Calculated properties

* scandium(II) oxide(100) slab (Fm3̄m): RPBE DFT (RPBE) adsorption energy for H* -0.41 eV
* Al₈Cr₄Ho(100) slab (I4/mmm): RPBE DFT (RPBE) adsorption energy for H* -0.59 eV
* Ca2CdN2 (I4/mmm), (110) surface: RPBE DFT (RPBE) adsorption energy for H* -0.79 eV
* SnNi₂Pu₂(201) slab (P4/mbm): RPBE DFT (RPBE) adsorption energy for H* -0.40 eV